Calculated properties

According to PBE+U, Gd3Ga2Al10 (Imm2) has a net magnetic moment μ of 1.47 μB per atom.

At the GGA-PBEsol level, Zr2TiO6 (#164) (at 12 GPa) shows a computed direct gap Eg,dir of 2.113 eV.

At the optB86b-vdW level, AlB2-type niobium diboride shows a cell volume per atom of 9.2 Å³/atom.

According to PBE+D3(BJ), TaWMo2S8 (P3m1) has a theoretical density of 6.366 g/cc, a ⟨dNN⟩ of 2.418 angstrom, a lattice constant a of 3.190 angstrom, a lattice parameter c of 24.07 angstrom and a mean bond length between the Ta site and its 6 nearest neighbours of 2.443 angstrom.